Computed values

We ran GGA-PBEsol on rutile-phase TiO2 doped substitutionally with 1 Al in place of Ti and interstitially with 1 H per 8 formula units (most stable ordering in the search, (110) layer under -2% equibiaxial strain, P1 phase, a ≤ b along the ideal rutile axes, evaluated for one domain at constant strain and 0 K) (remark: the same calculation in r2SCAN+rVV10 missed its lab check; the cell is polar, so this may be a frozen ferroelectric's response; undoped rutile TiO2 comes out much too soft) and found that its lowest principal static dielectric constant is 42.4, its second-largest principal static dielectric constant is 48.2 and its maximum principal static relative permittivity is 72.0.